Computed values

According to GGA-PBEsol, monoclinic Al₃GaN₄ (space group C2/m) (-3% biaxial strain parallel to (001), zero out-of-plane strain) has an elastic strain energy of 34.22 meV atom⁻¹ and a mean biaxial stress (tension positive) of -22.70 GPa.
According to r²SCAN, beta-Sn (biaxial ε_∥ = +2%, (110) plane) has a D(E) averaged from about 0.2 eV below to about 0.2 eV above E_F of 0.462 states/eV per atom, an average Fermi velocity of 12.75 10⁵ m/s, a ħω_p (directional average) of 8.782 eV, a direction-averaged ρλ of 8.985 10⁻¹⁶ Ω m², an elastic strain energy of 7.078 meV atom⁻¹ and a mean biaxial stress (tension positive) of 2.032 GPa.
At the r²SCAN level, orthorhombic BaSr₃Te₄ (space group Cmmm) (remark: doubtful) shows a CBM effective mass of 0.37 mₑ.
At the SevenNet-0 (machine-learned potential) level, trigonal AlHgISe (space group P3m1) (remark: doubtful: it relaxed to a cell whose proportions differ from the given one's by over 8%) shows a volume per atom of 40.3 Å3/atom.
According to MACE-MPA-0 (machine-learned potential), hexagonal B₆TaTi₂ (space group P6/mmm) has a ΔH_f of -0.96 eV atom⁻¹.
According to TM, L10 MnPd (space group P4/mmm) has a theoretical bandgap energy of 0.00 eV.
According to LDA, Y2SiSe (space group I41/amd) has a ΔH_f of -1.43 eV atom⁻¹.
At the HSE level, tetragonal AuCIrY₂ (space group P4/mmm) shows a D(E) averaged from about 0.4 eV below to about 0.4 eV above E_F of 0.267 states/eV per atom.
At the vdW-DF-cx level, tetragonal LuNi₂Si₂ (space group I4/mmm) (+2% [100] uniaxial strain) shows a D(E) averaged from about 0.2 eV below to about 0.2 eV above E_F of 0.590 states/eV per atom, an elastic strain energy of 2.867 meV atom⁻¹ and a uniaxial tensile stress (negative in compression) of 3.593 GPa.
At the r²SCAN level, Sr3ZnO (space group Pm-3m) shows a D(E) averaged from about 0.2 eV below to about 0.2 eV above E_F of 0.869 states/eV per atom, a ħω_p (directional average) of 3.112 eV and a direction-averaged ρλ of 19.70 10⁻¹⁶ Ω m².
According to HSE06+D3(BJ), triclinic Br₃Cl₄IN₄ (space group P1̄) has a G_VRH of 3.50 GPa, a Young's modulus (Voigt–Reuss–Hill average) of 8.80 GPa, a highest zone-center phonon frequency of the computed cell of 2468 cm^-1, an E_mix (ref. NBrCl and NICl, both P1̄) of 1.820 meV atom⁻¹ and a ν_VRH of 0.259.
At the r²SCAN level, Rb2NaInICl3 (space group Pm) shows a volume per atom of 35.5 Å3/atom.
At the r²SCAN level, trigonal AlB₅N₆ (space group P3m1) (biaxial ε_∥ = +2.25%, (0001) plane) shows a lowest zone-center optical phonon frequency (negative if imaginary) of 164.8 cm^-1, a lattice thermal conductivity (κ_xx + κ_yy + κ_zz)/3 at 300 K of 133.8 W m-1 K-1, a κ_lat ⊥ c at 300 K of 167.6 W m-1 K-1 and a directionally averaged lattice thermal conductivity at 300 K without isotope scattering of 158.3 W m-1 K-1.
At the r²SCAN level, tetragonal Ga₂PSb (space group P4̄m2) shows a volume per atom of 24.3 Å3/atom.
According to r²SCAN, trigonal C₄Cr₂SiTi (space group P3m1) has a volume per atom of 10.9 Å3/atom.
At the r²SCAN level, Cs2HgClBr3 (space group Immm) (+1% biaxial strain in the (100) plane, other dimensions held) shows a theoretical minimum vertical band gap of 2.458 eV.